Calculated properties

Crystal, Case, Method, Mo-N bond length (min) [angstrom], max. Mo-N bond distance [angstrom], Adsorbate–substrate bond distance d(Mo–O) [angstrom], Adsorbate–substrate bond distance d(Mo–Ru) [angstrom], Vertical distance above the highest heavy atom of the adsorbate-free surface [angstrom]
(2×2)-O_hcp/Ru(0001) at θ_O = 0.25, "Mo atom (bonded to 4 N, and to O and Ru of the surface) of intact adsorbed Mo(NtBu)2(NMe2)2, at a coverage of 0.57/nm²", r²SCAN+rVV10, 1.75, 2.27, 2.04, 2.64, 1.3